{"compound": "gaseous TeMe(SMe)", "system": "name: (methanethiolato)(methyl)tellurium", "method": "ωB97M-V//ωB97X-D3(BJ)", "remark": "not checked against measurements", "vertical ionization energy [eV]": 8.12, "adiabatic ionization energy [eV]": 7.67, "adiabatic electron affinity [eV]": 0.59, "anion vertical detachment energy [eV]": 1.56}
{"compound": "gaseous PO(OH)2", "system": "name: dihydroxooxophosphorus", "method": "B2GP-PLYP-D3(BJ)//ωB97X-D3(BJ)", "remark": "not checked against measurements", "vertical ionization energy [eV]": 9.47, "adiabatic ionization energy [eV]": 8.06, "vertical electron affinity [eV]": 1.29, "adiabatic electron affinity [eV]": 2.32, "anion vertical detachment energy [eV]": 3.29}